Simulation summary

ZnGeN2 (R3m), (11-20) surface, 4.8 Å film
functional: HSE06
ionization potential (IP): 6.41 eV